Calculated properties

When the neutral lithium interstitial in Mo1 S8 W2 Zr1 in Cm, #8 (24-site supercell) is calculated with OFR2 (remark: doubtful: the cells may differ in a second way, such as a distortion that only some of them made, so their differences needn't come from the stated change), the average DOS within approximately ±0.4 eV of the Fermi level is 0.229 states/eV per atom. When substitutional manganese on the molybdenum site (14-fold site) in Al3 Mo5 in C2/c, #15 (site fraction 1/20) is calculated with DFT (PBEsol), the average DOS within approximately ±0.4 eV of the Fermi level is 0.634 states/eV per atom, the spin polarisation near the Fermi level is 2.55 %, the total spin magnetic moment of the cell is 1.429 μB and the maximum spin magnetic moment on a single atom is 1.424 μB.